Simulation summary

formula; case; theory; remark; result
reaction Al(iPr-amd)(CH3)2* → Al(CH3)2* + iPr-amd* on Al-terminated θ-CuAl2(001); iPr-amd: N,N'-diisopropylacetamidinate; rev-vdW-DF2; -; "dTS(Al-N), breaking bond 2.88 angstrom; magnitude of the imaginary vibrational wavenumber at the saddle point, slab kept rigid 56 cm⁻¹; zero-point vibrational energy correction to the forward reaction barrier 0.02 eV"
amorphous Ga2O3 (a-Ga2O3); "O atom (bonded to 3 Ga; 2.81 Å from the defect) at interstitial H (charge -1; as H on metal; nearest metals Ga at 1.5 Å, Ga at 2.9 Å, Ga at 2.9 Å, Ga at 3.0 Å and Ga at 3.0 Å)"; DFT (r2SCAN); "such values missed their lab check; a learned potential made the glass; usually not the lowest form at this charge; includes a lasting rearrangement of the glass"; "nuclear quadrupole coupling constant C_Q of ¹⁷O 6.05 MHz; electric field gradient asymmetry parameter 0.15"